(1 1 0) tetragonal MoWSi2 surface [P4mm, #99], d_slab = 13.4 Å by optB86b-vdW => WF 4.65 eV